crystal  space group  method  average distance from the Mn site to its 8 nearest neighbors [Å]
Fe3 Mn1  P2/m  PBEsol  2.416
Mn2TaNbO8  P2  PBEsol  2.273